| compound | space group | case | theory | result |
|---|---|---|---|---|
| barium silver zinc antimonide (BaAg2ZnSb) | Imm2 | - | r²SCAN+SOC | electronic density of states near the Fermi level (within about 0.2 eV) 0.288 states/eV per atom |
| zirconium tungsten niobium carbide (ZrW2NbC4) | C2/m | +1.6% biaxial strain in the (001) plane | PBEsol | electronic density of states near the Fermi level (within about 0.2 eV) 0.297 states/eV per atom; strain-induced change in total energy 11.86 meV/atom; direction-averaged in-plane stress σ_ip (positive for tension) 10.66 GPa |